According to HSE, a neutral interstitial Cu atom (Cu_i) in monoclinic In5GaP2Sb4 (space group Cm, No. 8) (24-atom supercell) has a mean density of states in a window of roughly ±0.4 eV centred on EF of 0.143 states/eV per atom.